Simulation summary

DFT (r2SCAN) run on CaNiPd₄ in No. 187 finished: shear modulus = 48 GPa, Young's modulus = 128 GPa
PBEsol+DMFT at 600 K run on Ni₂Hf₃Si₂O₄ in No. 139, double counting: following, bands: pbesol, kelvin: 600 finished: minimum of the magnetic-ion character at the VBM and at the CBM (DMFT, 0 if gapless or if the gap is set by a wide band) = 0.00 %
DFT (r2SCAN) run on ScIn₂N₃ in No. 139 finished: ΔHf = -0.64 eV/atom
DFT (r2SCAN) run on La₂NbO₄ in No. 40 finished: magnetic moment = 0.00 Bohr magnetons per atom